SrAg2Ta2O7 (space group I4/mmm) by r2SCAN+rVV10 => G 61 GPa, Young's modulus E 163 GPa
Fe$_{2}$O$_{4}$H (space group P-1) by r2SCAN+rVV10 => ρ 4.51 g/cc, E$_{coh}$ per atom 4.79 eV/atom
TcLi$_{2}$Br$_{6}$ (space group C2/m) by r2SCAN+rVV10 => ρ 4.37 g/cc, E$_{coh}$ per atom 3.07 eV/atom, density of states at the Fermi level 0.188 per eV per atom
MoLi$_{2}$Br$_{6}$ (space group R-3) by r2SCAN+U+rVV10 => E$_{f}$ -1.1 eV/atom
Ga$_{2}$Fe$_{6}$C (space group Fm-3m) by r2SCAN => maximum local magnetic moment 2.46 μB, magnetic polarization J 0.00 T, unsigned degree of spin polarisation at E$_{F}$ 0.0 %, energetic preference for ferromagnetism over the lowest-lying alternative ordering -9.1 meV per magnetic atom
CrSbO$_{4}$ (chromium antimonate) (space group Cmmm) by r2SCAN+U => E$_{f}$ -2.0 eV/atom
Li2Cu2IrO6 (space group C2/m) by r2SCAN => ρ 6.30 g/cc, E$_{coh}$ per atom 4.32 eV/atom
Ca2Fe2VO8 (space group P1) by r2SCAN => ρ 3.90 g/cc, E$_{compound}$ − E$_{competing}$ phases 70 meV/atom, E$_{coh}$ per atom 5.55 eV/atom